Computed values

compound & symmetry & method & remark & formation energy [eV/atom] \\
\hline
F2 O6 P2 Se1 & P-3 & LDA & doubtful: it includes the strain energy of another functional's geometry & -2.08 \\
Pt3AuZn4 & P4/mmm & r2SCAN+SOC & - & -0.50 \\